a bilayer of WSSe (Se-W-S from the bottom) on WSSe (S-W-Se from the bottom) midway between AbA BcB and AbA CaC stacking (site letters run upward, cations lowercase and anions uppercase, doped between two symmetric gate electrodes, Fermi statistics at 300 K, nuclei fixed) was studied in rev-vdW-DF2 with spin-orbit coupling (remark: not checked against measurements), where its electronic free energy relative to AbA BcB stacking with 3×10¹³ electrons per cm² equals 14.27 meV per unit cell.
Within DFT-LDA, a parallel bilayer of MoSe2 on WSe2 in AbA CaC stacking (sites lettered from the bottom, anions in capitals, strained to a common lattice, doped by two symmetric gates, carriers at 300 K, atoms held fixed) (remark: not checked against measurements) is found to have an electronic free energy relative to AbA BcB stacking with 3×10¹³ electrons per cm² of 0.91 meV per unit cell.